DFT results

formula	space group	case	theory	remark	isotropic ¹¹⁹Sn hyperfine coupling constant A_iso [MHz]	anisotropic ¹¹⁹Sn hyperfine coupling constant b (A∥ = a + 2b) [MHz]
rutile SnO2	P42/mnm	Cd on Sn's site, charge 0, spin 1, about D2h symmetry, nucleus: Sn with 6 O at 2.06 Å, 7.07 Å from the atom with the most spin, mean of 2 alike	HSE06 hybrid DFT	the isotropic part lacks core polarization	24.9	-1.63